Computed values

We ran r2SCAN+rVV10//rev-vdW-DF2 on MoO2F2* → MoOF2* + O* on Mo(110) already carrying 10.7 × 10¹⁴ CO/cm² (slab area 1.12 × 10⁻¹⁴ cm² per cell) (remark: the same calculation in rev-vdW-DF2 missed its lab check on clean surfaces' barriers; the layer rearranges into a higher form than its reference, and a lower one may exist; any barrier to entering the layer is left out) and found that its E_TS − E(gas-phase reactant) is -1.90 eV.